At the DFT-PBEsol level, the band of the O-H stretch of hydrogen-bonded OH bonded to In and Zr (one mode per cell) at the reacting site before the step O-ZrCl3* + H2O → O-ZrCl2(OH)* + HCl (earlier: ZrCl4 binds at O-H and loses Cl as HCl) on amorphous InGaZnO4 with 6.9 OH/nm² (1.2 nm² supercell) (remark: such values missed their lab check in r2SCAN+rVV10; one small patch, and a learned potential made the glass; other bonds also changed, which the equation doesn't show) shows a harmonic vibrational frequency of 1773 cm-1.

At the r2SCAN+rVV10 level, the band of the umbrella of CH3 bonded to N (mixed with the antisymmetric deformation of CH3 bonded to Mo and Si; 2 modes per cell) at the reacting site after the step SiMe3(NMe2) → SiMe3* + NMe2* on bare Mo(110) (1.1 nm² cell) (remark: such values missed their lab check in r2SCAN+rVV10; the product may have lower forms) shows an intensity-weighted mean harmonic frequency of 1438 cm-1.

At the rev-vdW-DF2 level, the band of the antisymmetric Si-C stretch of CH3 bonded to Si (mixed with the rock of CH3 bonded to Si; one mode per cell) at the reacting site after the step SiMe3(NMe2) → SiMe3* + NMe2* on bare InP(110) (1.5 nm² cell) (remark: the product may have lower forms) shows a harmonic vibrational frequency of 670 cm-1.

At the DFT-PBEsol level, the band of the rock of CH3 bonded to C (mixed with the rock of CH2 bonded to C and O; the 3rd highest in wavenumber of 3 such; one mode per cell) at the reacting site after the step O-H* + SiMe3(OEt) → O-SiMe2(OEt)* + CH4 on α-cristobalite SiO2(101) surface with 4.9 single silanol groups per nm² (1.6 nm² supercell) (remark: such values missed their lab check in r2SCAN+rVV10; the product may have lower forms) shows a harmonic vibrational frequency of 778 cm-1.

At the DFT-r2SCAN level, oxygen in an interstitial position adjacent to a gallium-for-silicon substitution in zinc blende SiGe (an ordered alloy, charge -1, Cs symmetry, local vibrational mode: the 3rd highest of 3, in a phonon gap) (remark: its lab check passed, but had no case like this) shows a harmonic frequency of 255 cm-1, a harmonic mode frequency ω (64-site supercell, Brillouin zone sampled at one point) of 255 cm-1 and a ¹⁸O-labelled mode wavenumber in the harmonic approximation (label replacing the ¹⁶O of the defect) of 252 cm-1.

At the RPBE at r2SCAN's lattice level, interstitial F next to interstitial F in wurtzite GaN (space group P63mc) (charge -1, Cs symmetry, local vibrational mode: the 2nd highest of 4 found about its light atoms, shared by the defect's F and F, in a phonon gap) (remark: its lab check passed, but had no case like this) shows a harmonic frequency of 453 cm-1.

According to r2SCAN+rVV10, the band of the in-plane vibration of H bonded to three Ru (the higher in wavenumber of 2 such; one mode per cell) at the reacting site after the step Pt(MeCp)Me3 → C9H15Pt* + H* (Pt(MeCp)Me3 dissociates at a C-H bond of the ring's methyl) on (2×2)-O/Ru(0001), 0.25 ML in hcp hollow sites (1.0 nm² supercell) (remark: such values missed their lab check in r2SCAN+rVV10; the product may have lower forms) has a harmonic vibrational frequency of 894 cm-1 and a harmonic wavenumber after deuteration (H → D) of 638 cm-1.

At the DFT-PBEsol level, the band of the Si-Si stretch of SiH2 bonded to two Si (mixed with the Si-Si stretch of SiH3 bonded to Si; one mode per cell) at the reacting site after the step Si2H6(g) → Si2H5* + H* (at an adatom and the nearest rest atom (bare Si and bare Si)) on clean Si(111)(2×2) with adatoms (1.5 nm² supercell) (remark: the product may have lower forms) shows a harmonic vibrational frequency of 457 cm-1.

At the RPBE at r2SCAN's lattice level, a zinc-for-gallium substitution adjacent to a silicon-for-gallium substitution in CuAu-type InGaAs2 (In and Ga in alternate (001) planes (the real alloy is mostly random), charge 0, Cs symmetry, local vibrational mode: the 2nd highest of 3, mainly a stretch of As-Si) shows a harmonic mode frequency ω (64-site supercell, Brillouin zone sampled at one point) of 357 cm-1.

At the r2SCAN+rVV10 level, the band of the O-H stretch of OH bonded to Al and Hf (one mode per cell) at the reacting site after the step O-H* + AlMe3 → O-AlMe2* + CH4 on hydroxylated m-HfO2(-111) with 2.3 terminal and 2.3 bridging OH groups per nm² (1.3 nm² supercell) (remark: such values missed their lab check in r2SCAN+rVV10; the product may have lower forms) shows a harmonic vibrational frequency of 3749 cm-1, an anharmonic wavenumber estimated from a Morse potential of 3562 cm-1 and a harmonic wavenumber after deuteration (H → D) of 2728 cm-1.

At the DFT-PBEsol level, the band of the antisymmetric N-C stretch of CH3 bonded to N (one mode per cell) at the reacting site after the step SiMe3(NMe2) → SiMe3* + NMe2* on clean AlN(10-10) (0.9 nm² supercell) (remark: the product may have lower forms) shows a harmonic vibrational frequency of 1177 cm-1.

At the RPBE at r2SCAN's lattice level, a tellurium-for-phosphorus substitution adjacent to a nitrogen-for-phosphorus substitution in cubic GaP (charge +1, Cs symmetry, local vibrational mode: the 2nd highest of 3) shows a harmonic mode frequency ω (64-site supercell, Brillouin zone sampled at one point) of 472 cm-1.